HSE06 on r²SCAN geometries run on a-InGaZnO4 (low density, 4.75 g/cc), O atom (bonded to 3 In and 1 Ga at 1.87 to 2.25 Å), no defects, quench #4 (remark: such values missed their lab check; a learned potential made the glass) finished: quadrupole coupling C_Q of ¹⁷O = 2.47 MHz